Within DD-RSH-CAM, Bi$_{\mathrm{S}}$ in CdI2-type hafnium disulphide is found to have a distance from the Bi atom to its nearest neighbour, Hf (charge +1) of 3.17 Å, a displacement of the Bi atom from the lattice site (charge +1) of 0.62 Å, a distance from the Bi atom to its nearest neighbour, Hf (charge 0) of 3.01 Å, a displacement of the Bi atom from the lattice site (charge 0) of 0.54 Å, a distance from the Bi atom to its nearest neighbour, Hf (charge -1) of 2.90 Å and a displacement of the Bi atom from the lattice site (charge -1) of 0.50 Å.